PBE gives indium scandium oxide (InScO3) (P3m1) a calculated band-gap energy of 2.24 eV.
PBE gives Zr3HfO8 (C2/c) an effective mass of electrons of 0.83 m_0.
LDA gives TaNb2W3 (P1) (remark: doubtful: it includes the strain energy of another functional's geometry) an energy relative to the Amm2 ordering of -3.127 meV atom⁻¹.
HSE06@PBE gives In2Si2O7 (C2/m) a calculated band-gap energy of 4.70 eV.